Calculated properties

When RbZnAuTe₂ (space group Cmme) (+1.2% (010) biaxial strain) is calculated with HSE06, the maximum distance from Au to its first-shell neighbors is 2.595 Å and the strain perpendicular to the (010) plane is -1.002 %.
When Hf2Sc4CuAu (space group Pmmm) is calculated with r2SCAN, the maximum distance from Au to its first-shell neighbors is 3.203 Å.